Crystal, Space group, Case, Method, Remark, Result
Ta2Ge, I4/mmm, fixed Ta2Sn cell, HSE, -, "near-Fermi-level density of states (DOS, window half-width ≈ 0.2 eV) 0.315 states/eV per atom; average v_F 7.068 10⁵ m/s; arithmetic mean of the Voigt and Reuss shear moduli 72.35 GPa; VRH Young's modulus 181.7 GPa; elastic stiffness coefficient c11 216.3 GPa; elastic stiffness coefficient c12 80.97 GPa"
SrWNiAs2, I-4m2, -, r²SCAN, -, "near-Fermi-level density of states (DOS, window half-width ≈ 0.2 eV) 0.716 states/eV per atom; arithmetic mean of the Voigt and Reuss shear moduli 24.64 GPa; VRH Young's modulus 67.06 GPa; elastic stiffness coefficient c11 119.7 GPa; elastic stiffness coefficient c12 71.84 GPa; elastic stiffness coefficient c13 61.81 GPa"
Al3Ir2Fe, P4/mmm, -, MS0, -, "near-Fermi-level density of states (DOS, window half-width ≈ 0.2 eV) 0.229 states/eV per atom; maximum spin magnetic moment on a single atom 0.000 μB"
titanium (Ti), R-3m, +0.8% strain applied along the [1-100] axis, AM05, -, "near-Fermi-level density of states (DOS, window half-width ≈ 0.2 eV) 1.278 states/eV per atom; average v_F 2.685 10⁵ m/s"
Pd6Si, P4/mmm, pressurized to 2 GPa, GGA-PBEsol, -, "near-Fermi-level density of states (DOS, window half-width ≈ 0.2 eV) 0.609 states/eV per atom"
WLaSr2O6, C2/m, "(001) in-plane biaxial strain of +1%, no out-of-plane cell relaxation", GGA-PBEsol, -, "near-Fermi-level density of states (DOS, window half-width ≈ 0.2 eV) 0.429 states/eV per atom; E(ε) − E(0) 2.197 meV/atom; average in-plane stress (tensile positive) 2.642 GPa"
MoGeO2, P3m1, fixed MoSnO2 cell, r²SCAN+rVV10, -, "near-Fermi-level density of states (DOS, window half-width ≈ 0.2 eV) 0.431 states/eV per atom; average v_F 4.964 10⁵ m/s"
ordered Mg2Ga0.5In2.5, P4/mmm, -, optB88-vdW, -, "near-Fermi-level density of states (DOS, window half-width ≈ 0.2 eV) 0.383 states/eV per atom"
PdLa2P2, P63/mmc, pressurized to 1.5 GPa, WC, -, "near-Fermi-level density of states (DOS, window half-width ≈ 0.2 eV) 0.283 states/eV per atom"
BiGd2O2, I4/mmm, strained +1.5% in shear between [100] and [001], HSE, -, "near-Fermi-level density of states (DOS, window half-width ≈ 0.2 eV) 0.104 states/eV per atom; near-E_F spin polarization -1.60 %; maximum spin magnetic moment on a single atom 6.925 μB"
PdPt2Se6, P-31m, strained +2.25% in shear between [11-20] and [1-100], rev-vdW-DF2, -, "near-Fermi-level density of states (DOS, window half-width ≈ 0.2 eV) 0.274 states/eV per atom; E(ε) − E(0) 1.684 meV/atom; τ_shear 1.156 GPa"
CuInSn, P4mm, -, optB88-vdW, -, "near-Fermi-level density of states (DOS, window half-width ≈ 0.2 eV) 0.445 states/eV per atom"
Co4VSc3, P4/mmm, -, BEEF-vdW, -, "near-Fermi-level density of states (DOS, window half-width ≈ 0.2 eV) 0.835 states/eV per atom"
HfW2S2Se4, P3m1, -, rev-vdW-DF2, -, "near-Fermi-level density of states (DOS, window half-width ≈ 0.2 eV) 0.157 states/eV per atom"
RuPd3GeSi3, R3, -, r²SCAN, -, "near-Fermi-level density of states (DOS, window half-width ≈ 0.2 eV) 0.402 states/eV per atom"
RhCu3, I4/mmm, +3.6% shear strain between [100] and [001], GGA-PBEsol, -, "near-Fermi-level density of states (DOS, window half-width ≈ 0.2 eV) 0.705 states/eV per atom; average v_F 2.173 10⁵ m/s; E(ε) − E(0) 4.872 meV/atom; τ_shear 3.562 GPa"
BiInAg3Ni, P3m1, -, GGA-PBEsol, -, "near-Fermi-level density of states (DOS, window half-width ≈ 0.2 eV) 0.418 states/eV per atom"
MgPd4Ag4, I4/mmm, -, r²SCAN, -, "near-Fermi-level density of states (DOS, window half-width ≈ 0.2 eV) 0.313 states/eV per atom"
SnZn4Se5, I4/mmm, at 15 GPa, vdW-DF-C09, -, "near-Fermi-level density of states (DOS, window half-width ≈ 0.2 eV) 0.180 states/eV per atom"
SnMg7, Fm-3m, -, GGA-PBEsol, -, "near-Fermi-level density of states (DOS, window half-width ≈ 0.2 eV) 0.389 states/eV per atom"
V2Co2Se3S3, Pm, -, LDA, -, "near-Fermi-level density of states (DOS, window half-width ≈ 0.2 eV) 0.600 states/eV per atom"
NbTaCN, R-3m, +1.2% strain applied along the [0001] axis, GGA-PBEsol, -, "near-Fermi-level density of states (DOS, window half-width ≈ 0.2 eV) 0.293 states/eV per atom; E(ε) − E(0) 1.804 meV/atom; stress along the uniaxial loading direction (positive for tension) 4.697 GPa"
Sn3Se3S2Te, Cm, fixed W3Se3S2Te cell, r²SCAN+D3(BJ), -, "near-Fermi-level density of states (DOS, window half-width ≈ 0.2 eV) 0.319 states/eV per atom"
V2LaB2, I4/mmm, -, r²SCAN, -, "near-Fermi-level density of states (DOS, window half-width ≈ 0.2 eV) 0.714 states/eV per atom"
MoNaF6, Fm-3m, -, MS-PBEl, "doubtful: the average over energy may be far from the value at the Fermi level itself, and can even change the other way", "near-Fermi-level density of states (DOS, window half-width ≈ 0.2 eV) 0.975 states/eV per atom"
Sn3Pd7, C2/m, +2% (001) biaxial strain, HSE03, -, "near-Fermi-level density of states (DOS, window half-width ≈ 0.2 eV) 0.341 states/eV per atom; E(ε) − E(0) 7.741 meV/atom; average in-plane stress (tensile positive) 3.215 GPa"
Pd4InGa5, Cm, -, SOGGA, -, "near-Fermi-level density of states (DOS, window half-width ≈ 0.2 eV) 0.277 states/eV per atom"
Ga2SbB2As5, Cm, fixed Ga2AlB2As5 cell, r²SCAN, -, "near-Fermi-level density of states (DOS, window half-width ≈ 0.2 eV) 0.140 states/eV per atom"
VAs2, I4/mmm, -, GGA-PBEsol, -, "near-Fermi-level density of states (DOS, window half-width ≈ 0.2 eV) 0.629 states/eV per atom; average v_F 5.257 10⁵ m/s; arithmetic mean of the Voigt and Reuss shear moduli 72.26 GPa; VRH Young's modulus 184.3 GPa; elastic stiffness coefficient c11 257.1 GPa; elastic stiffness coefficient c12 76.15 GPa"
HfIrSn, F-43m, -, LAK, -, "near-Fermi-level density of states (DOS, window half-width ≈ 0.2 eV) 1.178 states/eV per atom; average v_F 2.897 10⁵ m/s"
NiFe3Co4, P-4m2, pressurized to 12 GPa, GGA-PBEsol, -, "near-Fermi-level density of states (DOS, window half-width ≈ 0.2 eV) 1.162 states/eV per atom; near-E_F spin polarization -34.48 %; maximum spin magnetic moment on a single atom 2.396 μB; element-resolved orbital moment for the most magnetic element 0.048 μB"
AlPtTa6, Pm-3, fixed V6PtAl cell, r²SCAN+SOC, -, "near-Fermi-level density of states (DOS, window half-width ≈ 0.2 eV) 0.981 states/eV per atom"